Simulation summary

reaction Mo(N(CH3)2)4(g) + 2 chd(g) → Mo(s) + 2 cyclo[CH2CH2CH2CH2CHCH](g) + 4 CH3NCH2(g), chd: 1,3-cyclohexadiene by ωB97M(2) with measured sublimation enthalpies (remark: the same calculation in ωB97M-V missed its lab check) -> ΔHr at 298 K -0.16 eV
*O3 → *O2 + *O over Ir(211) by RPBE//rev-vdW-DF2 (remark: a stray imaginary mode, so a lower structure may lie near; it probably has a faster way to split; no saddle, as the path falls straight to the products) -> barrier along the proposed path, relative to the adsorbed reactant 0.01 eV
the gas-phase ion-pair formation e⁻ + MgCl(OMe) → Mg(OMe)⁺ + Cl⁻ + e⁻ by r²SCAN-D4//ωB97X-D3(BJ) (remark: not checked against measurements) -> minimum energy thermochemically required for the reaction at 0 K 8.59 eV
gas-phase ion-pair formation e⁻ + InMeCl2 → InMeCl⁺ + Cl⁻ + e⁻ by r²SCAN-D4//ωB97X-D3(BJ) (remark: not checked against measurements) -> minimum energy thermochemically required for the reaction at 0 K 7.34 eV
amorphous InGaZnO4 (cooled at 270 K/ps), Ga atom (bonded to 4 O; 3.86 Å from the defect) at interstitial H (charge -1; as a hydroxyl; nearest metals Ga at 2.5 Å, Ga at 2.6 Å, Zn at 2.6 Å, Ga at 2.8 Å and Zn at 2.9 Å) by r2SCAN (remark: not checked against measurements; a learned potential made the glass; it may ionize in a larger cell; metals trap two of the electrons, and in HSE06 such forms are almost never as stable as charge +1; without the cell's charged background, about 0.2 eV higher per unit of positive charge; with the core hole its sign may differ) -> Ga 1s binding energy shift in the initial-state approximation, relative to the Ga mean in the pristine film -0.14 eV, Ga 1s BE shift (initial state only, same atom, defective minus pristine) 0.04 eV
Al (Fm-3m), Zr on Al's site next to a vacancy of Al, in the lowest form on its migration path by r2SCAN (remark: the same calculation in PBEsol missed its lab check) -> minimum principal component of the elastic dipole tensor (positive = expansive) 1.9 eV, middle principal value of the elastic dipole tensor Pij (positive = expands the crystal) 3.4 eV, elastic dipole tensor, max. principal value (> 0 for expansion) 3.4 eV
gas-phase abstraction MoH2Cp2 + OH → MoHCp2 + H2O by r²SCAN-D4//ωB97X-D3(BJ) (remark: the same calculation in ωB97M-V missed its lab check on transition metals' reaction enthalpies) -> ΔH_rxn at 298 K -197.9 kJ mol⁻¹
MeOH adsorbate on a clean RuO2(110) surface, coverage 0.85 per nm², intact by rev-vdW-DF2 -> shortest bond from adsorbate O to surface Ru 2.14 Å